Q: What does rev-vdW-DF2//r2SCAN+rVV10 give for the reaction HfCpCl3 → Hf(C5H5)Cl2* + Cl* (HfCpCl3 = trichloro(cyclopentadienyl)hafnium) at a full inhibitor layer of acetylacetone (enol) (bound by Hacac → C5H7O2* + ½ H2; 2.5 per nm²) on bare Ru(0001) (1.57 nm² cell) (remark: not checked against measurements; the inhibitors move aside, over an unknown barrier; the top may be a constrained point on the way into the layer)?
A: The apparent activation energy relative to the separated reactants is 0.57 eV and the shift of the transition-state energy by the inhibitor, inhibited less uninhibited surface, each at its best site is 2.96 eV.

Q: What does optB88-vdW//r2SCAN+rVV10 give for the reaction MoCl5 → MoCl4* + Cl* at a full inhibitor layer of 1-hexyne (bound by BuCCH → C6H9* + ½ H2; 5.4 per nm²), less one molecule per cell, on bare W(110) (1.48 nm² cell) (remark: not checked against measurements; an unconfirmed saddle; other bonds change too; the inhibitors move aside, over an unknown barrier; the top may be a constrained point on the way into the layer)?
A: The apparent activation energy relative to the separated reactants is -0.69 eV and the shift of the transition-state energy by the inhibitor, inhibited less uninhibited surface, each at its best site is 5.30 eV.

Task: estimate the HSE06-D3(BJ)//r2SCAN+rVV10 result for the reaction [C2H5O]* + MoO2Cl2 → Cl* + [C2H5O]MoO2Cl at a full inhibitor layer of ethanol (bound by EtOH + OH* → C2H5O* + H2O; 3.4 per nm²) on a-SiO2 (4.1 OH/nm²) (supercell area of 1.45 nm²) (remark: not checked against measurements; an unconfirmed saddle; one patch of a glass that a learned potential made; the slab has a lower form).
Answer: apparent activation energy relative to the separated reactants 0.57 eV and activation barrier from the adsorbed state 1.27 eV

Task: estimate the HSE06-D3(BJ)//r2SCAN+rVV10 result for the reaction [C6H5O]* + MoO2Cl2 → Cl* + [C6H5O]MoO2Cl at a full inhibitor layer of phenol (bound by phenol → C6H5O* + H*; 1.7 per nm²), less one molecule per cell, on NH2/NH-terminated amorphous Si3N4 (4.3 NH2/nm², 4.3 NH/nm²) (supercell area of 1.16 nm²) (remark: not checked against measurements; its edge-sharing tetrahedra may be unusually reactive; one patch of a glass that a learned potential made; the slab has a lower form).
Answer: apparent activation energy relative to the separated reactants 0.45 eV, activation barrier from the adsorbed state 2.16 eV, ΔE_rxn (separated reactants → adsorbed products) -0.70 eV and overall reaction energy, separated reactants to separated products 0.35 eV

Q: What does optB88-vdW//r2SCAN+rVV10 give for the reaction O-H* + SiHCl3 → O-SiHCl2* + HCl on a-Al2O3 (7.2 OH/nm²) (supercell area of 1.11 nm²) (remark: r2SCAN+rVV10 missed its lab check on barriers; one patch of a glass that a learned potential made; other bonds change too; the slab has a lower form)?
A: The apparent activation energy relative to the separated reactants is -0.87 eV.

Q: What does rev-vdW-DF2//r2SCAN+rVV10 give for the reaction O-H* + Ru(EtCp)2 → O-Ru(EtCp)* + EtCpH (Ru(EtCp)2 = bis(ethylcyclopentadienyl)ruthenium) at a full inhibitor layer of 3-hexyne (bound by hexyne + H* → C6H11*; 2.5 per nm²), less one molecule per cell, on a-HfO2 (6.7 OH/nm²) (supercell area of 1.19 nm²) (remark: not checked against measurements; from a constrained structure, not a true saddle; one patch of a glass that a learned potential made)?
A: The apparent activation energy relative to the separated reactants is 1.51 eV and the shift of the transition-state energy by the inhibitor, inhibited less uninhibited surface, each at its best site is 0.69 eV.